{"formula": "HfO2", "sg": "Pca21", "case": "Al on Hf's site, charge 0, spin 1/2, about C1 symmetry, nucleus: Hf with 7 O at 2.01 to 2.44 Å, 2.44 Å from the atom with the most spin", "xc": "HSE06", "remark": "a lower, rearranged state exists; the electron may be partly the host's own; the isotropic part lacks core polarization", "¹⁷⁷Hf principal hyperfine coupling constant (smallest in magnitude) [MHz]": -9.56, "intermediate-magnitude principal value of the ¹⁷⁷Hf hyperfine tensor [MHz]": -10.1, "hafnium-177 hyperfine interaction tensor eigenvalue farthest from zero [MHz]": -10.7}